NiSi2 in Fm-3m, Cu on Si's site, rich limits set by the pure elements or spontaneous vacancies, ignoring other compounds | DFT (r2SCAN) (remark: not checked against measurements) | solution energy of Cu under Ni-rich conditions, relative to bulk Cu: -0.86 eV | solution energy of Cu under Si-rich conditions, relative to bulk Cu: -0.69 eV
CH₄/Ir(100) adsorption system | rev-vdW-DF2 | adsorption-induced change in zero-point energy: 0.01 eV | q_ads (Bader): 0.00 e | adsorption-induced work function change at a coverage of one adsorbate per 1.19 nm²: -0.13 eV | largest harmonic frequency of the adsorbed species: 3057 cm^-1
non-crystalline Ga-Zn oxide of metal composition Ga:Zn = 1:1, O atom (bonded to 1 Ga and 2 Zn; to 2 Ga and 2 Zn without the defect; 3.39 Å from the defect) at an O vacancy (charge +2; the missing O was bonded to 2 Ga and 1 Zn; nearest metals Ga at 2.0 Å, Ga at 2.4 Å, Zn at 2.7 Å, Ga at 3.5 Å and Ga at 3.7 Å) | LAK on r²SCAN geometries (remark: such values missed their lab check; a learned potential made the glass) | ¹⁷O quadrupolar coupling constant C_Q: -4.66 MHz
a-In–Ga–Zn–O with cation ratio In:Ga:Zn = 1:4:1, In atom (bonded to 5 O at 2.01 to 2.46 Å), pristine structure from quench run 5 | DFT (r2SCAN) (remark: such values missed their lab check, which had only other elements; a learned potential made the glass) | ¹¹⁵In quadrupole coupling C_Q (eQV_zz/h): 390 MHz | EFG asymmetry parameter η: 0.39
non-crystalline Ga-Zn oxide of metal composition Ga:Zn = 5:1, O atom (bonded to 2 Ga and 1 Zn; 3.83 Å from the defect) at interstitial H (charge +1; as a hydroxyl; nearest metals Ga at 2.5 Å, Ga at 2.6 Å, Ga at 3.1 Å, Ga at 3.4 Å and Ga at 3.5 Å) | HSE06 on r²SCAN geometries (remark: such values missed their lab check; a learned potential made the glass) | ¹⁷O quadrupolar coupling constant C_Q: 5.38 MHz
amorphous In2O3, O atom (bonded to 4 In; 3.79 Å from the defect) at interstitial H (charge -1; as H on metal; nearest metals In at 2.1 Å, In at 2.2 Å, In at 2.4 Å, In at 2.5 Å and In at 3.2 Å) | HSE06 on r²SCAN geometries (remark: such values missed their lab check; a learned potential made the glass; usually not the lowest form at this charge; includes a lasting rearrangement of the glass) | ¹⁷O quadrupolar coupling constant C_Q: -2.68 MHz
polar o-Hf₀.₅Zr₀.₅O₂ with 6.25% of the cations replaced by Li and 4.69% of the O sites left vacant as compensation, 0 GPa, Hf₁₅Zr₁₅Li₂O₆₁ quasirandom supercell, single configuration | DFT (r2SCAN) (remark: the polar phase is strongly distorted; linear only in small fields) | average low-frequency dielectric constant at constant strain: 27.8 | static dielectric constant along the long a axis at fixed strain: 20.7 | static relative permittivity ε_r along the b axis at constant strain: 25.9 | low-frequency dielectric constant along [001], the polar axis, at constant strain: 36.9
supported Ni_5 cluster on θ-TaN(0001) terminated by a complete NH layer at the next N positions, lowest-energy structure found, unreacted with the surface | r²SCAN+rVV10 (remark: this method missed its lab check; a lower flat form between the capping groups may have been missed; a much lower form may have been missed; rests on an intact structure that is metastable against reacting with the surface; the program warned about an electronic state; the slab's magnetism may be an artefact; a cluster changed between flat and heaped in this method; the flat form may be barely stable, or a saddle; an idealized termination) | energy to split into supported clusters of 3 and 2 atoms: 0.11 eV
reaction Ru(acac)2(CO)2* → Ru(acac)2(CO)* + CO* on Al-terminated RuAl(100) precovered with 22.3 Ru per nm², 1.61 nm² cell, acac: acetylacetonate | RPBE//rev-vdW-DF2 (remark: the program warned about an electronic state; the search may have missed a lower arrangement of the layer) | E_TS − E_IS, with the adsorbed reactant as initial state: 1.25 eV | E_TS − E(gas-phase reactant): -0.45 eV
a-In–Ga–Zn–O with cation ratio In:Ga:Zn = 1:3:6, O atom (bonded to 2 Ga and 2 Zn; 3.25 Å from the defect) at an O vacancy (charge +2; the missing O was bonded to 1 Ga and 3 Zn; nearest metals Zn at 1.7 Å, Ga at 2.3 Å, Ga at 2.6 Å, Zn at 2.8 Å and Zn at 2.8 Å) | LAK on r²SCAN geometries (remark: such values missed their lab check; a learned potential made the glass; includes a lasting rearrangement of the glass) | ¹⁷O quadrupolar coupling constant C_Q: -2.30 MHz
an O dangling bond (backed by one Si) near the interface of SiO2 on Si(110), 5.7 Å into the amorphous SiO2 from interface 1, total charge 0, reaction: O-H → bare O + H on a nearby anion | hybrid DFT (HSE06) (remark: one path at one site in one model; not checked against measurements) | activation energy of the forward reaction: 2.57 eV | energy of the transition state relative to the final state: 0.11 eV | ΔE_rxn: 2.46 eV
non-crystalline In-Ga oxide of metal composition In:Ga = 1:2, Ga atom (bonded to 4 O; 3.44 Å from the defect) at an O vacancy holding one H (charge -1; as H on metal; the missing O was bonded to 2 In and 1 Ga; nearest metals In at 1.6 Å, Ga at 1.8 Å, In at 2.5 Å, Ga at 3.1 Å and Ga at 3.3 Å) | LAK on r²SCAN geometries (remark: such values missed their lab check; a learned potential made the glass; metals trap two of the electrons, and in HSE06 such forms are almost never as stable as charge +1) | ⁷¹Ga quadrupole coupling C_Q (eQV_zz/h): 17.2 MHz